DFT results

Within rev-vdW-DF2, NiAs-type VP (No. 194) is found to have a minimum P-P distance of 3.133 Å, a shortest phosphorus-vanadium distance of 2.389 Å and a minimum V-V distance of 3.121 Å.

Within rev-vdW-DF2, V4P3 (No. 63) is found to have a minimum P-P distance of 3.084 Å, a shortest phosphorus-vanadium distance of 2.322 Å and a minimum V-V distance of 2.634 Å.

Within rev-vdW-DF2, marcasite RuP2 is found to have a minimum P-P distance of 2.250 Å, a shortest phosphorus-ruthenium distance of 2.356 Å and a minimum Ru-Ru distance of 2.897 Å.

arsenopyrite-type RhP2 (P21/c) was studied in rev-vdW-DF2, where its minimum P-P distance equals 2.231 Å, its shortest phosphorus-rhodium distance equals 2.333 Å and its minimum Rh-Rh distance equals 2.835 Å.